First-principles data

## hcp Ru in P63/mmc, +3% uniaxial strain along [11-20], other dimensions held
r²SCAN results
remark: without LO-TO splitting
top zone-centre optical mode: 247 1/cm

## Y2ZrP3 in I4/mmm, tetragonal, under biaxial strain of +0.5% in the (001) plane
HSE06 results
mean atomic volume: 21.1 Å³ per atom

## Sn2OFBr in Cmme, +3.6% shear strain between [010] and [001]
r2SCAN+D3(BJ)-ATM results
lowest ω_opt(Γ) (< 0 if imaginary): 51.06 1/cm
mean clamped-ion dielectric constant: 5.625
directionally averaged long-wavelength refractive index: 2.372

## Sn3Ge2C in I-4m2, +1% uniaxial strain along [001]
PBEsol results
lowest ω_opt(Γ) (< 0 if imaginary): 44.16 1/cm

## In6WO12 in R-3, rhombohedral
HSEsol results
calculated Eg^dir: 3.832 eV

## NbNi2 in Fd-3m
HSE12 results
lowest ω_opt(Γ) (< 0 if imaginary): -131.5 1/cm

## MgSiO3 post-perovskite in Cmcm
HSE12s results
calculated Eg: 7.61 eV
observed: MgSiO3 (enstatite, Pbca): band gap 8.8 eV (300 K, normal-incidence specular reflectance)

## SbAsS3 in Pmn21, orthorhombic
HSE06+D3(BJ) results
calculated Eg^dir: 1.725 eV

## HfZr2S2Se4 in P3m1, trigonal, under biaxial strain of +0.75% in the (0001) plane
PBE0 results
calculated Eg: 1.74 eV

## ZrWN2 in P-6m2, hexagonal
LDA results
remark: doubtful: it includes the strain energy of another functional's geometry
formation energy from the elements: -1.34 eV atom⁻¹

## Mg2Hg2S3Se in P3m1, trigonal
PBEsol+D3 results
remark: without LO-TO splitting
top zone-centre optical mode: 375 1/cm

## Ni8LiCu3 in P-3m1
PET-OMat-S (machine-learned potential) results
polycrystalline shear modulus in the Voigt-Reuss-Hill approximation: 76.06 GPa
VRH-averaged elastic modulus E: 198.1 GPa
c11: 305.4 GPa
c12: 112.0 GPa
c13: 90.53 GPa
c33: 304.2 GPa

## VN2S6 in R3, +2.25% biaxial strain in the (0001) plane
HISS results
calculated Eg: 0.00 eV

## Nb8Ni3Ru in C2/m, monoclinic, under biaxial strain of -2% in the (001) plane
HSE06 results
calculated Eg: 0.00 eV

## Ta2W4Mo in R-3m, rhombohedral
HSE12s results
density of states within about 0.2 eV of the Fermi energy: 0.302 states/eV per atom

## Ga2Al4AsSb5 in P3m1, trigonal
r²SCAN results
calculated Eg^dir: 0.632 eV